DFT results

We ran r²SCAN on Ga4BAs5 in I-4m2 (-2% [100] uniaxial strain) and found that its computed energy band gap is 0.7 eV. When YAuS2 in C2/m is calculated with HSE, the computed energy band gap is 2.8 eV. When CsRbI2 in P4/mmm is calculated with BLYP, the computed energy band gap is 3.7 eV. When CuAg2SbS4 in I-4 is calculated with HSE, the computed energy band gap is 1.1 eV. We ran HISS on AlAg2AsS4 in P1 (remark: doubtful: this method may have relaxed the cell to another structure than the given one) and found that its computed energy band gap is 2.7 eV. We ran GGA-PBEsol on PtPdCa2H8 in C2/m and found that its computed energy band gap is 0.7 eV. When Si3C in P-4m2 (-0.8% isotropic strain within the (001) plane) is calculated with HSE, the computed energy band gap is 0.0 eV. We ran LDA on GaAlSSe2 in Cc (-4.5% biaxial strain in the (001) plane, other dimensions held) and found that its computed energy band gap is 1.7 eV. When Al6GaBN8 in F-43m is calculated with HSE, the computed energy band gap is 4.5 eV. When InPdTa in Cmcm is calculated with HISS, the computed energy band gap is 0.0 eV. We ran rSCAN on SrCaLa4In2N2 in I4/mmm and found that its computed energy band gap is 0.0 eV. When Zn7S2Se2Te3 in R3m is calculated with HSE, the computed energy band gap is 1.4 eV. We ran GGA-PBEsol on MoCr2Al in Fm-3m and found that its computed energy band gap is 0.0 eV. We ran r2SCAN+SOC on GaZn2La3 in P4/mmm (-0.75% isotropic strain within the (100) plane) and found that its computed energy band gap is 0.0 eV. When ZrHf2Se6 in Cm is calculated with GW (G0W0@r2SCAN), the computed energy band gap is 1.2 eV. We ran WC on AuInSTe in Cc and found that its computed energy band gap is 1.8 eV.